[r2SCAN] PtZnAl in Cmcm: ωp = 7.01 eV, rms band velocity at the Fermi level = 9.96 ×10⁵ m/s, λ × ρ0 = 10.4 ×10⁻¹⁶ Ω m², lowest Drude plasma frequency = 6.31 eV, maximum Drude plasma frequency = 7.73 eV, electrical resistivity times electron mean free path (ρ·λ) for transport along the best axis = 8.89 ×10⁻¹⁶ Ω m²
[r2SCAN] orthorhombic Y₂FeNiSi₄ in Amm2: ωp = 3.03 eV, rms band velocity at the Fermi level = 3.78 ×10⁵ m/s, λ × ρ0 = 21.1 ×10⁻¹⁶ Ω m², lowest Drude plasma frequency = 1.83 eV, maximum Drude plasma frequency = 3.64 eV, electrical resistivity times electron mean free path (ρ·λ) for transport along the best axis = 14.3 ×10⁻¹⁶ Ω m²
[r2SCAN] monoclinic Pd₈AgSe₂ in Cm: ωp = 2.87 eV, rms band velocity at the Fermi level = 3.13 ×10⁵ m/s, λ × ρ0 = 19.8 ×10⁻¹⁶ Ω m², lowest Drude plasma frequency = 2.69 eV, maximum Drude plasma frequency = 3.04 eV, electrical resistivity times electron mean free path (ρ·λ) for transport along the best axis = 17.7 ×10⁻¹⁶ Ω m²
[r2SCAN] tetragonal W₂RuB₂ in P4/mnc: ωp = 2.42 eV, rms band velocity at the Fermi level = 3.01 ×10⁵ m/s, λ × ρ0 = 28.3 ×10⁻¹⁶ Ω m², lowest Drude plasma frequency = 2.13 eV, maximum Drude plasma frequency = 2.90 eV, electrical resistivity times electron mean free path (ρ·λ) for transport along the best axis = 21.4 ×10⁻¹⁶ Ω m²
[r2SCAN] YCoZn4 in Pmma: ωp = 2.57 eV, rms band velocity at the Fermi level = 2.94 ×10⁵ m/s, λ × ρ0 = 24.0 ×10⁻¹⁶ Ω m², lowest Drude plasma frequency = 1.98 eV, maximum Drude plasma frequency = 3.20 eV, electrical resistivity times electron mean free path (ρ·λ) for transport along the best axis = 16.8 ×10⁻¹⁶ Ω m²
[r2SCAN] tetragonal Mn₃Ni₂ in P4/mmm: ωp = 4.45 eV, rms band velocity at the Fermi level = 5.00 ×10⁵ m/s, λ × ρ0 = 14.4 ×10⁻¹⁶ Ω m², lowest Drude plasma frequency = 3.91 eV, maximum Drude plasma frequency = 4.69 eV, electrical resistivity times electron mean free path (ρ·λ) for transport along the best axis = 12.5 ×10⁻¹⁶ Ω m²
[r2SCAN] Y2NiAl7 in I41md: ωp = 3.24 eV, rms band velocity at the Fermi level = 5.67 ×10⁵ m/s, λ × ρ0 = 29.9 ×10⁻¹⁶ Ω m², lowest Drude plasma frequency = 2.70 eV, maximum Drude plasma frequency = 3.47 eV, electrical resistivity times electron mean free path (ρ·λ) for transport along the best axis = 27.6 ×10⁻¹⁶ Ω m²
[r2SCAN+rVV10] cubic La₃GaBr₃ in Pm3̄m: ωp = 2.47 eV, rms band velocity at the Fermi level = 5.68 ×10⁵ m/s, λ × ρ0 = 46.0 ×10⁻¹⁶ Ω m²